Q: What does SCAN give for Sr2RuSnO6 (P4/mmm) (remark: not the ground state)?
A: The total magnetic moment per atom is 0.2 Bohr magnetons per atom.

Task: estimate the MACE-MPA-0+D3(BJ) (machine-learned potential) result for Ga3AlAs4 (P3m1) (uniaxial [0001] strain of +1.5%).
Answer: lowest Γ-point phonon frequency excluding acoustic modes (imaginary reported as negative) 50.09 cm⁻¹